crystal  system  method  remark  result
monoclinic HfO2  vacancy-Sn pair (Va_O–Sn_Hf), O site in a shell of 3 Hf, mean radius 2.08 Å, charge states +2 and +1 with net moments of 0 μB and 1 μB respectively, the +1 state being metastable  DD-r2SCAN + one-dimensional multiphonon theory with HSE06 coupling  one charge is never the lowest (negative U); from an extrapolated curve; near or past the s-wave limit, so it only shows fast capture; such values missed their lab check badly, and real capture can be far faster  direct multiphonon capture cross-section at 300 K (electron capture at charge +2) 2.4e-16 cm²
hexagonal GaN  Ti interstitial defect, total spin moment of 1 μB in the +3 charge state and 2 μB in the +2 charge state  r2SCAN + one-dimensional multiphonon theory with HSE06 coupling  one vibration describes it poorly; from an extrapolated curve; the repulsion is overstated; such values missed their lab check badly, and real capture can be far faster  direct multiphonon capture cross-section at 300 K (hole capture at charge +2) 1.2e-22 cm²